Simulation summary

According to DFT-LDA, a Sc atom occupying a Mg lattice site (Sc$_\text{Mg}$) in rhombohedral MgInAlO$_{4}$ [#160] (substitution level 1/4) (remark: doubtful: it includes the strain energy of another functional's geometry) has a ΔE$_{sub}$ of -0.98 eV.
At the MACE-MPA-0 (machine-learned potential) level, Ge substituting for In (site 1 of 2) in InGa2N3 [P3m1] (1 in 6) shows a ΔE$_{sub}$ of -1.14 eV.
At the PET-OMat-S (machine-learned potential) level, a Cd atom occupying an Al lattice site (Cd$_\text{Al}$) in D0c Pt$_{3}$Al (substitution level 1/8) shows a ΔE$_{sub}$ of 2.23 eV.
At the GGA-PBEsol level, a Sb atom occupying a Sn lattice site (Sb$_\text{Sn}$) (site 2 of 2) in orthorhombic Sn$_{3}$GeO$_{8}$ [#71] (substitution level 1/6) (remark: doubtful: it includes the strain energy of another functional's geometry) shows a ΔE$_{sub}$ of 1.44 eV.
According to GGA-PBE, Li substituting for Zn in Ag6ZnSi [Pmm2] (1 in 4) has a ΔE$_{sub}$ of -0.80 eV.
At the DFT-LDA level, a Pb atom occupying an Al lattice site (Pb$_\text{Al}$) (site 4 of 4) in monoclinic GaAl$_{2}$N$_{3}$ [#8] (substitution level 1/12) (remark: doubtful: it includes the strain energy of another functional's geometry) shows a ΔE$_{sub}$ of 6.48 eV.
At the r²SCAN level, a Zr atom occupying a Ti lattice site (Zr$_\text{Ti}$) in orthorhombic TiNbB$_{2}$ [#38] (substitution level 1/7) shows a ΔE$_{sub}$ of 0.71 eV.
According to DFT-LDA, a Sn atom occupying a Si lattice site (Sn$_\text{Si}$) (10-fold site) in rhombohedral CoNiSi$_{4}$ [#166] (substitution level 1/16) (remark: doubtful: it includes the strain energy of another functional's geometry) has a ΔE$_{sub}$ of 1.91 eV.
According to GGA-PBEsol, a F atom occupying an O lattice site (F$_\text{O}$) in cubic Cu$_{2}$O (dicopper oxide) [#224] (substitution level 1/8) has a ΔE$_{sub}$ of 1.42 eV.
At the GGA-PBEsol level, Br substituting for S (site 2 of 2) in BiNb2SbS4 [P-3m1] (1 in 16) (remark: doubtful: it includes the strain energy of another functional's geometry) shows a ΔE$_{sub}$ of 0.77 eV.
According to PET-OMAD-S (machine-learned potential), a Hg atom occupying a Zn lattice site (Hg$_\text{Zn}$) (site 1 of 2) in trigonal Cd$_{2}$Zn$_{2}$S$_{3}$Se [#156] (substitution level 1/8) has a ΔE$_{sub}$ of 1.13 eV.
At the r²SCAN+rVV10 level, a Mg atom occupying a Sc lattice site (Mg$_\text{Sc}$) (site 2 of 2) in tetragonal Sc$_{2}$Au$_{2}$SnGe [#115] (substitution level 1/8) (remark: doubtful: it includes the strain energy of another functional's geometry) shows a ΔE$_{sub}$ of 1.46 eV.
At the DFT-LDA level, Ge substituting for Al (site 1 of 4) in Al4TeSeS2 [P3m1] (1 in 16) (remark: doubtful: it includes the strain energy of another functional's geometry) shows a ΔE$_{sub}$ of 1.64 eV.
According to GGA-PBEsol, an O atom occupying a N lattice site (O$_\text{N}$) in orthorhombic HfZrN [#31] (substitution level 1/8) has a ΔE$_{sub}$ of -1.44 eV.
According to revPBE, a Br atom occupying a Se lattice site (Br$_\text{Se}$) in trigonal Cd$_{2}$HgSeTe$_{2}$ [#156] (substitution level 1/4) (remark: doubtful: it includes the strain energy of another functional's geometry) has a ΔE$_{sub}$ of 0.34 eV.
At the GGA-PBE level, Si substituting for Ge in α-cristobalite GeO2 [P41212] (1 in 8) shows a ΔE$_{sub}$ of -3.38 eV.
According to DFT-LDA, Zr substituting for Sn in TiSnS3Se [P3m1] (1 in 4) has a ΔE$_{sub}$ of -3.08 eV.
According to GGA-PBEsol, a N atom occupying a S lattice site (N$_\text{S}$) in tetragonal PtS (platinum monosulfide) [#131] ((001)-oriented, in-plane biaxial strain of -1%, 1 of 16 sites doped) has a ΔE$_{sub}$ of 2.84 eV.
According to r²SCAN, Ge substituting for N (site 2 of 5) in Ga6N5P [P3m1] (1 in 15) has a ΔE$_{sub}$ of 3.91 eV.
At the SevenNet-l3i5 (machine-learned potential) level, Ge substituting for Al (site 1 of 2) in AlF3 [Cmcm] (1 in 6) shows a ΔE$_{sub}$ of 6.14 eV.
At the DFT-LDA level, an As atom occupying a Si lattice site (As$_\text{Si}$) in B20 ruthenium monosilicide (substitution level 1/16) (remark: doubtful: it includes the strain energy of another functional's geometry) shows a ΔE$_{sub}$ of 1.35 eV.
At the r²SCAN+D3(BJ) level, N substituting for S (next to 3 In) in InGaSSe [R3m] (1 in 8) shows a ΔE$_{sub}$ of 2.85 eV.
According to MACE-MPA-0+D3(BJ) (machine-learned potential), a Sn atom occupying an Al lattice site (Sn$_\text{Al}$) (site 2 of 4) in trigonal Al$_{4}$Se$_{3}$S [#156] (substitution level 1/16) has a ΔE$_{sub}$ of 0.58 eV.
At the SevenNet-l3i5+D3(BJ) (machine-learned potential) level, a Si dopant on an Al site (site 2 of 4) in Al2GaInN4 [Cm] (1 out of 8) shows a ΔE$_{sub}$ of 0.90 eV.